Q: What does r²SCAN+rVV10 give for CsCu2P in P4/nmm, #129?
A: The volume is 24.8 Å³ per atom.

Q: What does isotropic Eliashberg theory in PBEsol give for LuScAl2 in Fm-3m?
A: The superconducting temperature by isotropic Eliashberg theory is 0.0 K.

Task: estimate the HSE06 hybrid DFT result for LuAuTe2 in P-421m.
Answer: theoretical least direct gap 0.86 eV

Task: estimate the r2SCAN meta-GGA result for anyuiite (AuPb2).
Answer: density 12.92 g/cm³, energy above competing phases -6 meV/atom, cohesive energy 3.10 eV/atom and states at Fermi level 0.34 per eV per atom

Q: What does vdW-DF-cx give for LiSbS2 in C2/c, #15?
A: The magnetic moment is 0.00 μB per atom.

Q: What does HSE06 hybrid DFT give for ordered Ba0.5Sr0.5ThN2 in P6_3/mmc, #194?
A: The theoretical band gap is 1.58 eV.

Task: estimate the r2SCAN meta-GGA result for Rh3Pd3Pt4H2 in P-4m2, #115 (remark: the magnetic order is undecided).
Answer: largest atomic moment 0.17 μB, magnetisation 0.07 T, size of the spin polarisation at Fermi level 5 % and lead of parallel spins over the best other order 0.0 meV per magnetic atom

Task: estimate the r2SCAN meta-GGA result for Ni2Zn3 in I4/mmm, #139.
Answer: volume 12.1 Å³ per atom

Q: What does r²SCAN, of the electrons alone, at long wavelengths give for CsPbAsO4 in C2, #5?
A: The refractive index is 1.705 and the birefringence is 0.042.

Q: What does isotropic Eliashberg theory in PBEsol give for SrTl2 in P6_3/mmc, #194?
A: The superconducting temperature by isotropic Eliashberg theory is 0.0 K.

Q: What does r²SCAN with independent particles and HSE06's gap, at 589 nm give for K2SnI4 in C2/m, #12 (gap: HSE06, wavelength: 589, thickness: 500)?
A: The refractive index at 589 nm, if that lies below the direct gap is 2.06 and the birefringence at 589 nm, if that lies below the direct gap is 0.108.

Q: What does r2SCAN meta-GGA give for potassium nitrate (KNO3) in P6_322, #182 (remark: without LO-TO splitting)?
A: The highest zone-center phonon is 1403 cm⁻¹.

Q: What does r²SCAN+rVV10 give for Sr4ON2 in C2/m, #12?
A: The density is 4.33 g/cm³, the energy above competing phases is 66 meV/atom and the cohesive energy is 4.21 eV/atom.

Q: What does DFT (PBEsol) give for PdOsP2Se2 in P21?
A: The volume is 16.7 Å³ per atom.

Q: What does r²SCAN+rVV10 give for Hf3Ni3Ga in Cmcm, #63?
A: The spin polarisation of the current, negative for the minority spin is 0.0 %, the root-mean-square Fermi velocity is 2.76 10⁵ m/s, the lowest plasma frequency of any direction is 2.51 eV, the resistivity times mean free path is 11.8 10⁻¹⁶ Ω m², the resistivity times mean free path, along the best axis is 6.8 10⁻¹⁶ Ω m² and the resistivity times mean free path, along the worst axis is 20.3 10⁻¹⁶ Ω m².

Task: estimate the r2SCAN meta-GGA result for Os2VGa in I4/mmm, #139.
Answer: theoretical band gap 0.00 eV